DFT results

According to PBEsol, orthorhombic yttrium indium oxide (+1.5% biaxial strain in the (001) plane) has a strain energy Es of 4.534 meV per atom and an average in-plane normal stress (+ tensile, − compressive) of 3.705 GPa.
According to LAK, GeSi10C (space group P3m1) (-2% biaxial strain in the (0001) plane) has a strain energy Es of 11.45 meV per atom and an average in-plane normal stress (+ tensile, − compressive) of -4.953 GPa.
According to r2SCAN+D3(BJ), Zn2SiGeSe6 (space group R3, No. 146) (+0.75% uniaxial strain along [0001]) has a strain energy Es of 0.137 meV per atom and a σ (uniaxial, tension positive) of 0.262 GPa.
According to PBEsol, akimotoite (magnesium metasilicate) (space group R-3, No. 148) (+4.5% uniaxial strain along [0001], other dimensions held) has a strain energy Es of 17.48 meV per atom and a σ (uniaxial, tension positive) of 13.96 GPa.
According to r²SCAN, BaCa4Te5 (space group C2/m) (-4.5% biaxial strain in the (001) plane) has a strain energy Es of 37.11 meV per atom and an average in-plane normal stress (+ tensile, − compressive) of -4.009 GPa.
At the PET-OMat-S (machine-learned potential) level, TiAuIn2 (space group P4/mmm, No. 123) (-3.6% uniaxial strain along [001], other dimensions held) shows a strain energy Es of 11.39 meV per atom and a σ (uniaxial, tension positive) of -5.143 GPa.
At the HSE06 level, AlB4N4P (space group R3m, No. 160) (+3.6% shear strain between [11-20] and [1-100]) shows a strain energy Es of 6.351 meV per atom and a shear stress component of 7.080 GPa.
At the PBEsol+D3 level, Cd3Hg2S5 (space group R3m) (-3% uniaxial strain along [0001]) shows a strain energy Es of 3.762 meV per atom and a σ (uniaxial, tension positive) of -1.585 GPa.
At the PBEsol level, CdCN2 (space group R-3m) (+0.75% uniaxial strain along [11-20]) shows a strain energy Es of 0.181 meV per atom and a σ (uniaxial, tension positive) of 0.592 GPa.
According to MS1, AlGe2Sb (space group I-42d, No. 122) (+0.8% biaxial strain in the (001) plane) has a strain energy Es of 1.091 meV per atom and an average in-plane normal stress (+ tensile, − compressive) of 0.847 GPa.
At the PBEsol level, ZnHgTe2 (space group P3m1, No. 156) (-1.5% biaxial strain in the (11-20) plane) shows a strain energy Es of 3.151 meV per atom and an average in-plane normal stress (+ tensile, − compressive) of -1.079 GPa.
At the PBEsol level, MgHg4STe4 (space group Imm2, No. 44) (-3% uniaxial strain along [001]) shows a strain energy Es of 1.733 meV per atom and a σ (uniaxial, tension positive) of -0.553 GPa.
At the PBEsol level, LiSc2NbO6 (space group R3, No. 146) (+1.5% biaxial strain in the (0001) plane) shows a strain energy Es of 4.865 meV per atom and an average in-plane normal stress (+ tensile, − compressive) of 4.483 GPa.
According to r²SCAN, cubic Na3Sb (space group Fm-3m) (+1.5% biaxial strain in the (001) plane) has a strain energy Es of 0.238 meV per atom and an average in-plane normal stress (+ tensile, − compressive) of 0.224 GPa.
According to MACE-MPA-0 (machine-learned potential), TiIr (space group Cmmm, No. 65) (-0.75% biaxial strain in the (001) plane) has a strain energy Es of 2.013 meV per atom and an average in-plane normal stress (+ tensile, − compressive) of -2.865 GPa.
At the MS-B86bl level, YScAu2Ge2 (space group P3m1, No. 156) (+1.6% biaxial strain in the (0001) plane, other dimensions held) shows a strain energy Es of 8.856 meV per atom and an average in-plane normal stress (+ tensile, − compressive) of 4.701 GPa.
According to GFN1-xTB (tight binding), Al3GaP2As2 (space group Amm2, No. 38) (-0.8% uniaxial strain along [100]) has a strain energy Es of 0.412 meV per atom and a σ (uniaxial, tension positive) of -0.763 GPa.
According to MACE-MPA-0 (machine-learned potential), Mg2Si2PSbAs2 (space group C2) (-3% biaxial strain in the (001) plane) has a strain energy Es of 13.56 meV per atom and an average in-plane normal stress (+ tensile, − compressive) of -2.906 GPa.
At the MACE-MPA-0 (machine-learned potential) level, Si5C3 (space group R3m, No. 160) (+2% uniaxial strain along [0001]) shows a strain energy Es of 2.438 meV per atom and a σ (uniaxial, tension positive) of 2.956 GPa.
At the PBEsol level, BiGaO3 (space group Cm, No. 8) (-1% biaxial strain in the (001) plane) shows a strain energy Es of 1.990 meV per atom and an average in-plane normal stress (+ tensile, − compressive) of -2.374 GPa.
According to r²SCAN, germanium disulfide (GeS2) (space group I-42d, No. 122) (+2.4% uniaxial strain along [110]) has a strain energy Es of 0.713 meV per atom and a σ (uniaxial, tension positive) of 0.494 GPa.
At the BEEF-vdW level, CuIn3Sb2Te2 (space group P-4m2, No. 115) (-3% uniaxial strain along [100], other dimensions held) shows a strain energy Es of 6.480 meV per atom and a σ (uniaxial, tension positive) of -2.030 GPa.
At the LDA level, sodium hydrosulfide (NaHS) (space group I4/m, No. 87) (+1.2% biaxial strain in the (001) plane) shows a strain energy Es of 1.079 meV per atom and an average in-plane normal stress (+ tensile, − compressive) of 0.776 GPa.
According to PBEsol+D3(BJ), LaFBr2 (space group P6_3/mmc, No. 194) (-1.5% uniaxial strain along [11-20]) (remark: doubtful: it relaxed to a cell whose proportions differ from the given one's by over 8%) has a strain energy Es of 1.452 meV per atom and a σ (uniaxial, tension positive) of -1.331 GPa.
According to PBEsol, Ga4AlAs3Sb2 (space group R3m, No. 160) (-2.4% biaxial strain in the (10-10) plane) has a strain energy Es of 10.70 meV per atom and an average in-plane normal stress (+ tensile, − compressive) of -3.041 GPa.
According to PET-OMat-S (machine-learned potential), Ga2AsSb (space group Cm, No. 8) (-3% uniaxial strain along [100]) has a strain energy Es of 7.535 meV per atom and a σ (uniaxial, tension positive) of -2.993 GPa.
At the Stillinger-Weber (force field) level, Cd4ZnSeTe4 (space group I-4m2, No. 119) (-2.25% biaxial strain in the (001) plane, other dimensions held) shows a strain energy Es of 10.86 meV per atom and an average in-plane normal stress (+ tensile, − compressive) of -2.530 GPa.
According to MS1, ScAl5N6 (space group P-4m2, No. 115) (+1.6% biaxial strain in the (110) plane, other dimensions held) has a strain energy Es of 6.711 meV per atom and an average in-plane normal stress (+ tensile, − compressive) of 6.383 GPa.
At the PBEsol level, strontium aluminum niobate (Sr2AlNbO6) (space group Fm-3m, No. 225) (-0.5% biaxial strain in the (110) plane) shows a strain energy Es of 0.691 meV per atom and an average in-plane normal stress (+ tensile, − compressive) of -1.905 GPa.
At the r²SCAN level, SnGe7Si4 (space group P1, No. 1) (+0.8% biaxial strain in the (001) plane) shows a strain energy Es of 1.657 meV per atom and an average in-plane normal stress (+ tensile, − compressive) of 1.440 GPa.
According to PBEsol, Be4Se3O (space group P-43m, No. 215) (+1% uniaxial strain along [110]) has a strain energy Es of 0.699 meV per atom and a σ (uniaxial, tension positive) of 1.630 GPa.
At the PBEsol level, Al2WO6 (space group P-31m, No. 162) (-2.4% biaxial strain in the (0001) plane) shows a strain energy Es of 16.54 meV per atom and an average in-plane normal stress (+ tensile, − compressive) of -12.16 GPa.